DFT results

Mg$_4$Ag$_4$BiSb$_3$ (I4mm)
functional: DFT (r2SCAN)
calculated electronic band gap: 0.00 eV